Formula & Space group & Functional & Magnetic moment per atom [Bohr magnetons per atom] \\
\hline
Li5PtO5 & No. 12 & DFT (r2SCAN) & 0.09 \\
La2Ga2Sn & No. 63 & DFT (r2SCAN) & 0.00 \\
TiTa3Nb4 & No. 123 & DFT (r2SCAN) & 0.15 \\
FrCuAm2S4 & No. 63 & r2SCAN+rVV10 & 1.50 \\
Ca5MnCl12 & C2/m & r2SCAN+U+rVV10 & 0.28 \\
Mg14CoGa & No. 38 & DFT (r2SCAN) & 0.00 \\
Fr2PuO3 & No. 36 & r2SCAN+U & 0.00 \\
Cs3K2P4 & No. 12 & r2SCAN+rVV10 & 0.00 \\